First-principles data

Within r2SCAN with HSE06 band edges + a polaron self-interaction correction, an interstitial K atom in ceria (cerium dioxide) in #225 (remark: a lower state may be missing; such peaks were too low in GaN) is found to have an emission peak if radiative (hole capture at charge 0) of 2.76 eV.
A substitutional Ir impurity at the Ge site in rutile germania in #136 was studied in r2SCAN with HSE06 band edges (remark: such peaks were too low in GaN), where its emission peak if radiative (electron capture at charge +1) equals 1.43 eV.
A substitutional Ru impurity at the Ge site in ordered GeSe0.25S0.75 in #2 (chemically ordered alloy, 2i site, 3 S neighbors, mean bond length 2.44 Å) was studied in r2SCAN+rVV10 with HSE06 band edges (remark: a charge may not be stable; such peaks were too low in GaN), where its emission peak if radiative (hole capture at charge -1) equals 0.61 eV.
An interstitial Ni atom in orthorhombic antimony sulfide was studied in r2SCAN+rVV10 with HSE06 band edges (remark: a lower state may be missing; such peaks were too low in GaN), where its emission peak if radiative (hole capture at charge 0) equals 0.68 eV.
Ag on Bi's site in Aurivillius-phase SrBi2Ta2O9 in Cmc21 was studied in r2SCAN with HSE06 band edges (remark: such peaks were too low in GaN), where its emission peak if radiative (electron capture at charge 0) equals 0.90 eV.
Within r2SCAN+rVV10 with HSE06 band edges, a substitutional Sr impurity at the As site in monoclinic arsenic selenide (Wyckoff position 4e, coordinated by 3 Se at 2.42 Å on average) (remark: such peaks were too low in GaN; this method missed its lab check on levels) is found to have an emission peak if radiative (electron capture at charge 0) of 0.70 eV.
Within r2SCAN with HSE06 band edges, Fe on Al's site in Ga3AlP4 in P-43m (an ordered alloy) (remark: such peaks were too low in GaN; this method missed its lab check on levels) is found to have an emission peak if radiative (electron capture at charge 0) of 1.10 eV.
A substitutional Ta impurity at the In site in ordered In0.25Al0.75As in #215 (ordered alloy) was studied in r2SCAN with HSE06 band edges (remark: such peaks were too low in GaN), where its emission peak if radiative (electron capture at charge +1) equals 1.04 eV.